DFT results

the reaction Co(iPr-amd)2(g) + 12 Zn(C2H5)2(g) → Co(s) + 12 Zn(g) + 30 C2H4(g) + 4 HCN(g) + 15 H2(g) (iPr-amd: N,N'-diisopropylacetamidinate) was studied in rev-vdW-DF2 (remark: this method missed its lab check, putting depositions too far uphill), where its electronic energy of reaction equals 36.49 eV, its reaction free energy ΔG(T = 200 °C, p_i = 1 bar for each gas) equals 1.31 eV, its reaction free energy ΔG(T = 300 °C, p_i = 1 bar for each gas) equals -5.00 eV and its reaction free energy ΔG(T = 400 °C, p_i = 1 bar for each gas) equals -11.29 eV.

the reaction 7/5 WO2Cl2(g) + 4/5 SiH(CH3)3(g) → W(s) + 2/5 WOCl3(g) + 4/5 SiCl2(g) + 12/5 CO(g) + 4 H2(g) was studied in rev-vdW-DF2 (remark: this method missed its lab check, putting depositions too far uphill), where its electronic energy of reaction equals 6.90 eV, its reaction free energy ΔG(T = 200 °C, p_i = 1 bar for each gas) equals 2.71 eV, its reaction free energy ΔG(T = 300 °C, p_i = 1 bar for each gas) equals 2.00 eV and its reaction free energy ΔG(T = 400 °C, p_i = 1 bar for each gas) equals 1.29 eV.

Within r2SCAN+rVV10//rev-vdW-DF2, the reaction Rh(acac)(cod)(g) + BH3(g) → Rh(s) + BH2OC(CH3)(CHC(CH3)(O))(g) + 19/20 CHCCHCHCCH(g) + 23/10 CH4(g) (acac: acetylacetonate, cod: 1,5-cyclooctadiene) (remark: this method missed its lab check, putting depositions too far uphill) is found to have an electronic energy of reaction of 1.07 eV, a reaction free energy ΔG(T = 200 °C, p_i = 1 bar for each gas) of -1.19 eV, a reaction free energy ΔG(T = 300 °C, p_i = 1 bar for each gas) of -1.62 eV and a reaction free energy ΔG(T = 400 °C, p_i = 1 bar for each gas) of -2.05 eV.

Within r2SCAN+rVV10//rev-vdW-DF2, the reaction 1/2 [ScBr3]2(g) + 4 SiHCl3(g) → ScSi(s) + 3 SiBrCl3(g) + 1/2 H2(g) + 3 HCl(g) (remark: this method missed its lab check, putting depositions too far uphill) is found to have an electronic energy of reaction of 4.04 eV, a reaction free energy ΔG(T = 200 °C, p_i = 1 bar for each gas) of 2.94 eV, a reaction free energy ΔG(T = 300 °C, p_i = 1 bar for each gas) of 2.72 eV and a reaction free energy ΔG(T = 400 °C, p_i = 1 bar for each gas) of 2.51 eV.

Within r2SCAN+rVV10//rev-vdW-DF2, the reaction Ni(tmeda)Cl2(g) + 4/7 N2O(g) → Ni(s) + 6/7 tmeda(g) + 2/7 HCN(g) + 4/7 CO(g) + 4/7 N2(g) + 2 HCl(g) (tmeda: tetramethylethylenediamine) (remark: this method missed its lab check, putting depositions too far uphill) is found to have an electronic energy of reaction of 1.61 eV, a reaction free energy ΔG(T = 200 °C, p_i = 1 bar for each gas) of -0.84 eV, a reaction free energy ΔG(T = 300 °C, p_i = 1 bar for each gas) of -1.28 eV and a reaction free energy ΔG(T = 400 °C, p_i = 1 bar for each gas) of -1.71 eV.

the reaction Cu(hfac)2(g) + 4 Al(CH3)3(g) → CuAl2(s) + 2 Al(hfac)(CH3)2(g) + 8/3 CH3CCH(g) + 20/3 H2(g) (hfac: hexafluoroacetylacetonate) was studied in rev-vdW-DF2 (remark: this method missed its lab check, putting depositions too far uphill), where its electronic energy of reaction equals 2.13 eV, its reaction free energy ΔG(T = 200 °C, p_i = 1 bar for each gas) equals -1.96 eV, its reaction free energy ΔG(T = 300 °C, p_i = 1 bar for each gas) equals -2.59 eV and its reaction free energy ΔG(T = 400 °C, p_i = 1 bar for each gas) equals -3.24 eV.

Within optB88-vdW//rev-vdW-DF2, the reaction Ru(dmpd)2(g) + 7/6 O2(g) → Ru(s) + 11/6 Hdmpd(g) + 7/6 CO2(g) (Hdmpd: 2,4-dimethyl-1,3-pentadiene, dmpd: 2,4-dimethylpentadienyl) (remark: this method missed its lab check, putting depositions too far uphill) is found to have an electronic energy of reaction of -5.69 eV, a reaction free energy ΔG(T = 200 °C, p_i = 1 bar for each gas) of -6.66 eV, a reaction free energy ΔG(T = 300 °C, p_i = 1 bar for each gas) of -6.87 eV and a reaction free energy ΔG(T = 400 °C, p_i = 1 bar for each gas) of -7.07 eV.